We ran r2SCAN+rVV10 on the reaction Si-C + HBr → Si-Br + H-C of one molecule with one Si-C bond in Si40C44H60 model of a-SiC:H at 42 at% H (for cleavage of one typical Si–C bond of length 1.88 Å, Si center bound to 4 C, departing C bound to 2 H and 2 Si, angles at C of 107°, 108° and 111° to the bond) (remark: not checked against measurements; the glass is a bond-switching model) and found that its ΔE(free molecule + empty glass → pre-reaction complex) is -0.30 eV.

When the reaction Se-Se + HBr → Se-Br + H-Se of one molecule with one Se-Se bond in glassy GeSe2 (at one 2.34 Å bond picked for a low transition state and for a low product, with the attacked Se bonded to 1 Se and 1 Ge, and the leaving Se to 1 Se and 1 Ge at an angle of 101° to the bond) is calculated with r2SCAN on r2SCAN+rVV10 geometries (remark: not checked against measurements; a learned potential made the glass; counted from a lower form of the glass), the ΔE(free molecule + empty glass → pre-reaction complex) is -0.16 eV.

We ran r2SCAN+rVV10 on the reaction Si-O + NH3 → Si-NH2 + H-O of one molecule with one Si-O bond in glassy CaMgSi2O6 (at one 1.62 Å bond picked for a low transition state, with the attacked Si bonded to 4 O, and the leaving O to 1 Si, 2 Mg and 1 Ca at angles of 77°, 96° and 147° to the bond) (remark: not checked against measurements; a learned potential made the glass; other bonds change too; the search is unsure in glasses with a metal) and found that its ΔE(free molecule + empty glass → pre-reaction complex) is -0.49 eV.